(0001) surface of β-Si₃N₄ with NH₂ and NH coverages of 6.0 and 6.0 nm⁻², surface N atom (bonded to 2 H and Si, and to Mo of the adsorbate; donating an H bond to N; level with the adsorbate-free surface's top heavy atom) beside the adsorbed product of the step Mo(CO)6 → Mo(CO)5* + CO, coverage = 0.67/nm2 by PBEsol ΔSCF on r²SCAN+rVV10 geometries (remark: its lab check passed, but had no case like this; the product may have lower forms) -> N 1s XPS binding energy referred to the vacuum level of the surface before adsorption and calibrated to a single measured peak 402.37 eV, nitrogen 1s core-electron binding energy shift (ΔCEBE) from the same level in the substrate 1.82 eV
ZnGaInO₄ (P2/m, monoclinic), Zn–Zn complex (Zn_Ga–Zn_Ga), Ga and Zn ordered in rows, charge +1, spin 3/2, about Cs symmetry, nucleus: Zn with 4 O at 1.95 to 2.00 Å, part of the defect, 2.52 Å from the atom with the most spin by r²SCAN on HSE06 geometries -> C_Q(⁶⁷Zn) 6.90 MHz, Voronoi spin population of the atom 0.029 electrons